Calculated properties

MoTa₃ (space group Fm3̄m, cubic) by PBE => N(E) within ~0.4 eV of EF 1.063 states/eV per atom, ΔE_mix vs. Im3̄m Mo and Im3̄m Ta -64.50 meV/atom
Pd by rSCAN (remark: doubtful) => N(E) within ~0.4 eV of EF 1.547 states/eV per atom
CSi₃ (space group P4̄m2, tetragonal) by LDA => N(E) within ~0.4 eV of EF 0.141 states/eV per atom
Cu₃Rh (space group Pm3̄m, cubic) by rSCAN => N(E) within ~0.4 eV of EF 0.699 states/eV per atom
B₄MgSc (space group Pmmm, orthorhombic) by LDA => N(E) within ~0.4 eV of EF 0.203 states/eV per atom, enthalpy of mixing ΔH_mix from the P6/mmm end members MgB₂ and ScB₂ -5.484 meV/atom
PtCu3 (space group Pm-3m) by PBEsol => N(E) within ~0.4 eV of EF 0.409 states/eV per atom, Hill-averaged shear modulus GH 63.67 GPa, VRH Young's modulus 172.5 GPa, stiffness matrix element C11 244.8 GPa, stiffness matrix element C12 174.0 GPa, stiffness matrix element C44 94.32 GPa
AlIn₃ (space group Pm3̄m, cubic) by r2SCAN => N(E) within ~0.4 eV of EF 0.437 states/eV per atom
Nb by PBEsol => N(E) within ~0.4 eV of EF 1.341 states/eV per atom, highest Γ-point phonon frequency of the simulation cell 222.5 cm^-1
TaW (space group P4/mmm), 3 + 3 superlattice by WC => N(E) within ~0.4 eV of EF 0.657 states/eV per atom
CsCl-type MoTa, 1/1 SL by WC => N(E) within ~0.4 eV of EF 0.655 states/eV per atom
CuIr₃ (space group Pm3̄m, cubic) by PW91 => N(E) within ~0.4 eV of EF 1.401 states/eV per atom, highest Γ-point phonon frequency of the simulation cell 194.2 cm^-1, ΔE_mix vs. Fm3̄m Ir and Fm3̄m Cu 216.7 meV/atom
CdPb₃ (space group Pm3̄m, cubic) by r2SCAN (remark: doubtful) => N(E) within ~0.4 eV of EF 0.495 states/eV per atom, ΔE_mix vs. Fm3̄m Pb and Fm3̄m Cd 46.87 meV/atom